{"compound": "reaction Ru(CH2CHCHCH2)(PhEt)* → Ru(CH2CHCHCH2)* + PhEt* on Ru(0001) precovered with 7.5 H per nm²", "system": "1.59 nm² cell, PhEt: ethylbenzene", "method": "rev-vdW-DF2", "remark": "the barrier may be far too high, as the path may not begin at the reactant's lowest pose", "Ru-C distance in the transition state (breaking bond) [Å]": 2.54, "magnitude of the transition state's imaginary frequency (rigid slab) [cm-1]": 98, "net Bader charge on the adsorbate in the transition state [e]": -0.29, "zero-point correction to the forward barrier [eV]": -0.02}